Calculated properties

With DFT (PBEsol), we obtain for MoW3O12 (P4) (-3.6% biaxial strain in the (100) plane) a lattice constant c of 7.599 Å, a density of 6.839 g/cm³, a mean distance to the nearest neighbour of 1.827 Å, a shortest distance from W to its first shell of neighbours of 1.761 Å, a longest distance from W to its first shell of neighbours of 1.911 Å and a strain normal to the (100) plane of 1.318 %.

With DFT (PBEsol), we obtain for TiSiC2 (P3m1) (+1.5% biaxial strain in the (0001) plane, other dimensions held) (remark: doubtful) a mean electronic relative permittivity of 13.79.